Calculated properties

RPA@r²SCAN predicts that AuFeO2 (R-3m) has a formation energy of -1.03 eV per atom.

PBEsol+DMFT predicts that ZrRh3 (R-3m) has a largest lasting moment of a d shell in the paramagnet of 0.073 μB, a largest instantaneous moment of a d shell of 1.251 μB and a mass enhancement of the quasiparticles of 1.117.

GAM gives ordered MgSe0.25Te0.75 (Cmmm) a volume of 26.2 Å³ per atom.

DFT (r2SCAN) predicts that InO (I4/mmm) (-1% biaxial strain parallel to (001)) has a volume of 18.1 Å³ per atom.

r²SCAN+rVV10 gives ZnCd3As4P4 (P1) a formation energy of -0.13 eV per atom.

DFT (r2SCAN) predicts that NbCoNiAl (F-43m) has a formation energy of -0.41 eV per atom.

PET-OMat-S (machine-learned potential) gives CaLa2PtAl3Ge2 (Amm2) a shear modulus (Hill average) of 41.12 GPa, a Young's modulus (Hill average) of 103.4 GPa, a Poisson's ratio (Hill average) of 0.257, a longitudinal speed of sound in a polycrystal of 4.518 km/s, a transverse speed of sound in a polycrystal of 2.584 km/s and an elastic Debye temperature of 304.4 K.

DFT (r2SCAN) gives MgMnPt2 (Pmmm) (+0.75% [110] uniaxial strain) a density of states within about 0.4 eV of the Fermi level of 0.281 states/eV per atom, a highest zone-centre vibration of the computed cell of 299.9 cm⁻¹, a largest spin moment on one atom of 4.214 μB, an energy relative to the unstrained cell of 0.340 meV/atom and a uniaxial stress, positive in tension of 1.089 GPa.

DFT (r2SCAN) predicts that Pb4CGe3 (P3m1) has a density of 7.954 g/cm³, a mean distance to the nearest neighbour of 2.504 Å, a lattice constant a of 3.837 Å, a lattice constant c of 17.33 Å and a mean distance from the Pb site to its first shell of neighbours of 2.883 Å.

rev-vdW-DF2+SOC predicts that K2TaRuO6 (Fm-3m) has a density of states within about 0.2 eV of the Fermi level of 0.444 states/eV per atom, a largest spin moment on one atom of 0.840 μB and a largest orbital moment on one atom, in size of 0.023 μB.

SG4 gives Hf3In (Pm-3n) (6 GPa) (remark: without LO-TO splitting) a highest zone-center phonon frequency of 218 cm⁻¹.

vdW-DF2 gives NaAlS2 (R-3m) a volume of 22.7 Å³ per atom.

DFT (PBEsol) predicts that Ba6Se3Te2S (C2/m) has a static dielectric constant of 15.2.

hybrid DFT (HSE06) gives Ti2ZrNi4Sb4 (I-42m) (shear strain of +3% between the [100] and [001] directions) a calculated smallest direct gap of 1.354 eV, an energy relative to the unstrained cell of 3.487 meV/atom and a shear stress of 1.990 GPa.

DFT (PBEsol) gives InGa3Al2N6 (C222) a bulk modulus of 182 GPa.

DFT (LDA) gives GaB4P4Sb (Imm2) a formation energy of -0.13 eV per atom.

SevenNet-l3i5 (machine-learned potential) predicts that AcSeCl (F-43m) has a volume of 32.3 Å³ per atom.

DFT (LDA) gives InBPAs (Pmm2) a lowest optical phonon at the zone centre (negative if imaginary) of 87.38 cm⁻¹.

r²SCAN+SOC gives Li2ZnSiS4 (I-42m) a volume of 19.1 Å³ per atom.

hybrid DFT (HSE06) predicts that RhCoPd2As2 (P-4m2) has a formation energy of -0.47 eV per atom.

hybrid DFT (HSE06) predicts that Au3Cu2In (P-6m2) (remark: doubtful: it includes the strain energy of another functional's geometry) has a formation energy of 0.05 eV per atom.

PBEsol+DMFT predicts that Ti2ZnN MAX phase (+1.2% [1-100] uniaxial strain) has a largest lasting moment of a d shell in the paramagnet of 0.110 μB, a largest instantaneous moment of a d shell of 1.574 μB and a mass enhancement of the quasiparticles of 1.171.

DFT (PBEsol) gives TiPdNiGa (F-43m) a bulk modulus of 180 GPa.

r²SCAN+rVV10 gives Pt2Au (I4/mmm) a volume of 15.9 Å³ per atom.